gallium phosphide (GaP) (space group R-3m) | PET-OMAD-S (machine-learned potential) | energy relative to the zinc blende structure 121.2 meV/atom
InP (space group R-3m) | PET-MAD-S 1.6 (machine-learned potential) | energy relative to the zinc blende structure 95.70 meV/atom
rock-salt cadmium sulfide | LDA (remark: doubtful: it includes the strain energy of another functional's geometry) | energy relative to the zinc blende structure 67.16 meV/atom
indium antimonide (InSb) (space group Immm) | SCAN (remark: doubtful: it includes the strain energy of another functional's geometry) | energy relative to the zinc blende structure 140.6 meV/atom
manganese mononitride (MnN) (space group Fm-3m) | PET-OMat-S (machine-learned potential) | energy relative to the zinc blende structure 119.4 meV/atom
AlN (space group Fm-3m) | LDA (VWN) (remark: doubtful: it includes the strain energy of another functional's geometry) | energy relative to the zinc blende structure 74.85 meV/atom
2H-silicon carbide, initial structure: wurtzite | MEAM (force field) | energy relative to the zinc blende structure 8.50 meV/atom
zinc selenide (ZnSe) (space group P4/nmm) | r2SCAN (remark: doubtful: it includes the strain energy of another functional's geometry) | energy relative to the zinc blende structure 199.2 meV/atom
AlSb (space group I-4m2) | r2SCAN+D3(BJ) (remark: doubtful: it includes the strain energy of another functional's geometry) | energy relative to the zinc blende structure 343.0 meV/atom
wurtzite mercury selenide | LDA (remark: doubtful: it includes the strain energy of another functional's geometry) | energy relative to the zinc blende structure 6.16 meV/atom
rock-salt beryllium telluride | LDA (remark: doubtful: it includes the strain energy of another functional's geometry) | energy relative to the zinc blende structure 461.8 meV/atom
NiAs-type AlAs (space group P63/mmc) | LDA (remark: doubtful: it includes the strain energy of another functional's geometry) | energy relative to the zinc blende structure 183.1 meV/atom
rock-salt zinc sulfide (space group Fm-3m) | PET-MAD-S 1.6 (machine-learned potential) | energy relative to the zinc blende structure 312.1 meV/atom
zinc oxide (ZnO) (space group P63/mmc) | vdW-DF-C09 (remark: doubtful: it relaxed to a cell whose proportions differ from the given one's by over 8%) | energy relative to the zinc blende structure 356.7 meV/atom
cadmium telluride (CdTe) (space group P63/mmc) | SevenNet-0 (machine-learned potential) | energy relative to the zinc blende structure 198.7 meV/atom